DFT results

Fe8S4Te3Se (I4mm) by r2SCAN-L (remark: doubtful: it includes the strain energy of another functional's geometry) → energy of mixing from Fe2SSe and Fe2STe in the P4mm structure 0.456 meV/atom